First-principles data

Within GGA-PBEsol, an As-on-C substitution (next to 1 Si and 3 Ta) in trigonal C2 Si1 Ta1 [P3m1] (doped with 25% arsenic) (remark: doubtful) is found to have a DOS within ~0.4 eV of E$_{F}$ of 0.325 states/eV per atom.